gas-phase reaction Co(EtCp)2 → Co(EtCp) + EtCp / RPBE//PBE0-D3(BJ) (remark: not checked against measurements; a ground state's spin is unsure) / reaction enthalpy at 298 K: 318.7 kJ mol⁻¹
the reaction SiHN(C(CH3)(NCH3))(CH3)* → SiN(C(CH3)(NCH3))(CH3)* + H* on Rh(111) / harmonic transition-state theory on rev-vdW-DF2 (remark: this method missed its lab check on barriers; no saddle, as the path falls straight to the products) / log10 k_fwd (s⁻¹) at 200 °C: 12.1 / log10 k_fwd (s⁻¹) at 300 °C: 12.2 / log10 k_fwd (s⁻¹) at 400 °C: 12.3 / lg(k_rev/s⁻¹) at 300 °C, site-normalised, unit coverages: 9.9
amorphous SiO2 with 4.1 OH per nm², H2O adsorbed on a full inhibitor layer of bis(dimethylamino)dimethylsilane (bound by SiMe2(NMe2)2 + H* → SiC4H12N* + C2H7N; 2.1 per nm²), 1.45 nm² cell, gas at 10 Pa / transition-state theory on r2SCAN+rVV10 (remark: this method missed its lab check on layers' densities and losses; one patch of a glass that a learned potential made; the slab has a lower form) / log10 of the equilibrium fractional coverage by the intact molecule at 250 °C, ignoring reactions: -6.0
InGaZnO4 (P2/m), Y(Ga) center, ordered-cation model, ground-state structure for each q / DD-r2SCAN (remark: not checked against measurements) / P_min (q = 0), lowest principal value of the elastic dipole tensor Pij (P > 0 for expansion): 13.0 eV / middle principal value of the elastic dipole tensor Pij at q = 0 (positive = expands the crystal): 15.9 eV / elastic dipole tensor, max. principal value (q = 0, > 0 for expansion): 17.5 eV